| crystal | symmetry | method | remark | result |
|---|---|---|---|---|
| Ta₂Mg₂YLaCa₂O₁₂ | P1 | r²SCAN | - | bulk modulus K 157 GPa |
| Mn₃Hf₃C | Fd3̄m | r²SCAN | the magnetic order is undecided | maximum local moment m_max 3.40 Bohr magnetons; saturation magnetic polarisation J_s 0.24 T; Fermi-level spin polarization magnitude 14 % |
| GaAuPdSc(110) | F4̄3m | r²SCAN | - | work function 4.0 eV |
| In3O2 | Cmme | r²SCAN | - | formation enthalpy -1.1 eV/atom |